DFT (LDA) gives NaLiAs2Se4 (space group Cm, #8) (+1% uniaxial strain along [010]) an orientationally averaged effective hole mass (harmonic average) of 0.470 mₑ. DFT-PBEsol gives α-cadmium orthotellurate (+1% biaxial strain in the (001) plane) an orientationally averaged effective hole mass (harmonic average) of 1.437 mₑ, a total energy per atom referenced to zero strain of 1.417 meV per atom and a mean in-plane stress σ_∥ (positive = tensile) of 1.935 GPa. DFT-PBEsol predicts that gallium phosphide (space group R-3m, #166) (-1% biaxial strain in the (11-20) plane) has an orientationally averaged effective hole mass (harmonic average) of 0.223 mₑ, a total energy per atom referenced to zero strain of 2.331 meV per atom and a mean in-plane stress σ_∥ (positive = tensile) of -1.868 GPa. In the lab, unstrained GaP (F-43m) shows a hole mass of 0.6 m_e (weighted average). LDA+U predicts that magnesium titanate (space group C2/c, #15) (remark: doubtful) has an orientationally averaged effective hole mass (harmonic average) of 2.886 mₑ. DFT (LDA) gives layered Li2MnO3 (space group C2/m) (+1.6% uniaxial strain along [010]) (remark: doubtful) an orientationally averaged effective hole mass (harmonic average) of 3.033 mₑ. WC gives Sn3GeSi2N8 (space group Imm2) an orientationally averaged effective hole mass (harmonic average) of 0.839 mₑ. DFT-PBE gives LaSnAlTiO6 (space group F-43m) (remark: doubtful) an orientationally averaged effective hole mass (harmonic average) of 0.883 mₑ. BLYP+D3(BJ) predicts that InAl2GaO6 (space group R3, #146) (+1% biaxial strain in the (0001) plane) (remark: doubtful) has an orientationally averaged effective hole mass (harmonic average) of 1.874 mₑ. rev-vdW-DF2 gives MnCl2 (space group C2/m) (-3% biaxial strain in the (001) plane) (remark: doubtful) an orientationally averaged effective hole mass (harmonic average) of 1.667 mₑ. DFT (r2SCAN) predicts that PbSnTi2O6 (space group P4/mmm, #123) has an orientationally averaged effective hole mass (harmonic average) of 0.377 mₑ. DFT-PBE predicts that In2Al2P3Sb (space group Cmm2, #35) has an orientationally averaged effective hole mass (harmonic average) of 0.150 mₑ. r²SCAN+rVV10 gives In3GaSe3S (space group P3m1, #156) (+3% biaxial strain in the (0001) plane) an orientationally averaged effective hole mass (harmonic average) of 0.131 mₑ, a total energy per atom referenced to zero strain of 13.77 meV per atom and a mean in-plane stress σ_∥ (positive = tensile) of 2.559 GPa. DFT (r2SCAN) predicts that Sn2SiGeO8 (space group Pmmm, #47) has an orientationally averaged effective hole mass (harmonic average) of 1.448 mₑ and an energy relative to the Imm2 ordering of 20.48 meV per atom. DFT-PBE gives Ge3Si3N8 (space group Cc) (remark: doubtful) an orientationally averaged effective hole mass (harmonic average) of 1.400 mₑ. DFT (r2SCAN) predicts that PbSnO3 (space group P4mm) (remark: doubtful) has an orientationally averaged effective hole mass (harmonic average) of 1.691 mₑ. DFT-PBE predicts that Al4SbAs2P (space group P-42m, #111) (on the lattice of Ga4SbAs2P) has an orientationally averaged effective hole mass (harmonic average) of 0.219 mₑ. DFT-PBEsol predicts that In3AlN4 (space group Cm, #8) (-1.5% biaxial strain in the (001) plane) has an orientationally averaged effective hole mass (harmonic average) of 0.188 mₑ, a total energy per atom referenced to zero strain of 4.793 meV per atom and a mean in-plane stress σ_∥ (positive = tensile) of -3.616 GPa. DFT-PBE gives Zr3TiO8 (space group I-42m) (+0.75% biaxial strain in the (001) plane) (remark: doubtful) an orientationally averaged effective hole mass (harmonic average) of 1.737 mₑ. DFT-PBEsol gives CuInCl4 (space group R-3m) (remark: doubtful) an orientationally averaged effective hole mass (harmonic average) of 3.055 mₑ. DFT-PBEsol predicts that spinel sodium tungstate (+2.4% biaxial strain in the (001) plane, other dimensions held) has an orientationally averaged effective hole mass (harmonic average) of 4.088 mₑ, a total energy per atom referenced to zero strain of 6.099 meV per atom and a mean in-plane stress σ_∥ (positive = tensile) of 2.745 GPa. DFT-PBE predicts that Ga5AlP4As2 (space group P3m1) (+0.8% uniaxial strain along [11-20]) has an orientationally averaged effective hole mass (harmonic average) of 0.169 mₑ, a total energy per atom referenced to zero strain of 0.446 meV per atom and a uniaxial normal stress (compression negative) of 0.875 GPa. vdW-DF2 gives CrO3 (space group Ama2) (remark: doubtful) an orientationally averaged effective hole mass (harmonic average) of 2.474 mₑ. DFT-PBE predicts that CsKNiF6 (space group F-43m, #216) (remark: doubtful) has an orientationally averaged effective hole mass (harmonic average) of 7.281 mₑ. DFT-PBE gives zirconium titanate (space group I-4m2, #119) an orientationally averaged effective hole mass (harmonic average) of 2.898 mₑ. PBEsol+D3 gives Al4Se3S (space group P3m1) an orientationally averaged effective hole mass (harmonic average) of 0.422 mₑ. DFT (r2SCAN) gives HfSiO4 (space group Imm2) (at 7.5 GPa) an orientationally averaged effective hole mass (harmonic average) of 2.284 mₑ. DFT (LDA) gives M'-type yttrium tantalate an orientationally averaged effective hole mass (harmonic average) of 1.984 mₑ. GFN1-xTB (tight binding) gives 8H-silicon carbide (-4.5% uniaxial strain along [0001], other dimensions held) an orientationally averaged effective hole mass (harmonic average) of 0.755 mₑ, a total energy per atom referenced to zero strain of 33.99 meV per atom and a uniaxial normal stress (compression negative) of -22.07 GPa. Experiment gives unstrained SiC (4H, P63mc) a hole mass of 1 m_e (density-of-states). DFT-PBE predicts that LiNbO3-type lithium tantalate (+2.4% biaxial strain in the (0001) plane, other dimensions held) (remark: doubtful) has an orientationally averaged effective hole mass (harmonic average) of 2.317 mₑ. DFT-PBEsol gives cadmium aluminate (space group Fd-3m, #227) (on the lattice of ZnAl2O4) (remark: doubtful) an orientationally averaged effective hole mass (harmonic average) of 0.742 mₑ. DFT-PBEsol predicts that CsCu2Br3 (space group Cmcm, #63) (-1% uniaxial strain along [010]) has an orientationally averaged effective hole mass (harmonic average) of 1.562 mₑ, a total energy per atom referenced to zero strain of 0.115 meV per atom and a uniaxial normal stress (compression negative) of -0.105 GPa. DFT-PBE predicts that SnSi2C3 (space group Cm, #8) (-1.5% biaxial strain in the (001) plane) has an orientationally averaged effective hole mass (harmonic average) of 0.462 mₑ, a total energy per atom referenced to zero strain of 7.839 meV per atom and a mean in-plane stress σ_∥ (positive = tensile) of -6.984 GPa.